First-principles data

formula & case & method & remark & energy relative to AbC AbA stacking [meV per unit cell] \\
\hline
parallel bilayer of H-WTe2 on ZrS2 midway between AbC AbA and AbC BcB stacking & stacking listed bottom to top, anions in uppercase, layers strained to a common in-plane lattice constant & HSE06-D3(BJ) on r2SCAN+rVV10 geometries & not checked against measurements; rough, as the gap is nearly or fully closed; sensitive to the layer spacing, which this method didn't relax & 39.84 \\